First-principles data

## LaIrGe (space group P213), (001) surface, 12.9 Å film
vdW-DF2 results
remark: doubtful: it includes the strain energy of another functional's geometry
specific surface energy: 1.1 J m⁻²

## orthorhombic Mg2TiCuZn2CdSi2 (space group Amm2)
DFT-PBEsol results
density of states within about 0.4 eV of the Fermi energy: 0.321 states/eV per atom
formation energy referenced to the Amm2 phases of Mg3CuZn2CdSi2 and Ti3CuZn2CdSi2: -16.70 meV per atom

## TaNbWSi6 (space group Fmm2), neutral Ta-on-Si antisite (next to 1 Nb, 5 Si, 1 Ta and 3 W), 27-atom cell, from the pure elements
r2SCAN+SOC results
remark: doubtful: it includes the strain energy of another functional's geometry
E_f: 1.8 eV

## tetragonal V5Al3 (space group I-4m2), (100) surface plane, 9.2 Å film
WC results
calculated energy band gap: 0.0 eV

## Y3In3ZrTe8 (space group R-3m)
SG4 results
incompressibility: 28 GPa

## trigonal LaPdHg (space group P31m), Zn(Pd) center (next to 6 Hg and 3 La), 1 in 9
SCAN+rVV10 results
density of states within about 0.4 eV of the Fermi energy: 0.640 states/eV per atom

## rhombohedral Zn5S2SeTe2 (space group R3m), (11-20) surface plane, 8.1 Å film
DFT-r2SCAN results
calculated energy band gap: 2.4 eV

## tetragonal SrCa6Mg2 (space group P4/mmm)
DFT-r2SCAN results
a-axis lattice constant: 5.322 Å
c: 13.05 Å

## orthorhombic Ag2SiTe3 (space group Cmc21), (010) surface plane, 7.6 Å film
WC results
E_vac − E_VBM: 5.1 eV

## tetragonal RbAuS2 (space group P4/mbm), (101) surface plane, 14.5 Å film
DFT-r2SCAN results
E_vac − E_VBM: 4.6 eV

## SrPb2B3P3O15 (space group C2)
TM results
remark: doubtful: it includes the strain energy of another functional's geometry
formation energy referenced to the P3221 phases of PbBPO5 and SrBPO5: 0.074 meV per atom

## Pb5Se4Te (space group I4/mmm), (001) surface, 15.4 Å film
DFT (LDA) results
remark: doubtful: it includes the strain energy of another functional's geometry
specific surface energy: 0.3 J m⁻²

## Mo2SSeTe2, Bi(Se) center in a sheet, 1 in 6
r2SCAN+D3(BJ)-ATM results
remark: doubtful: it includes the strain energy of another functional's geometry
substitution energy: 2.3 eV

## L10 CoPt (space group P4/mmm), Sb substituting for Co, 1 in 16
DFT-r2SCAN results
maximum spin magnetic moment on a single atom: 2.211 μ_B

## rhombohedral MnCo4Ga3 (space group R-3m), V(Mn)^{×} center, 32-atom cell
DFT-r2SCAN results
density of states within about 0.4 eV of the Fermi energy: 0.681 states/eV per atom
electron spin polarization in an energy window around E_F: -14.50 %
maximum spin magnetic moment on a single atom: 3.369 μ_B

## Sc5SeS4 (space group R-3m), Te substituting for Se, 1 in 4
DFT-PBEsol results
density of states within about 0.4 eV of the Fermi energy: 0.529 states/eV per atom